| Crystal | Symmetry | Method | Result |
|---|---|---|---|
| KNaLiPS₄ | I-4 | r2SCAN | elastic constant (C16) -1.8 GPa |
| Y₄Ni₃Pd | Pm | r2SCAN | elastic constant (C46) 1.1 GPa |
| BiRuO5 | P1 | r2SCAN+rVV10 | elastic constant (C24) -0.9 GPa; elastic constant (C25) -0.1 GPa; elastic constant (C26) 15.8 GPa; elastic constant (C34) 1.0 GPa; elastic constant (C35) 1.7 GPa; elastic constant (C36) 3.8 GPa |
| γ''-NbNi₃ | I4/mmm | r2SCAN | elastic constant (C11) 316 GPa; elastic constant (C12) 200 GPa; elastic constant (C13) 176 GPa; elastic constant (C33) 333 GPa; elastic constant (C44) 123 GPa; elastic constant (C66) 120 GPa |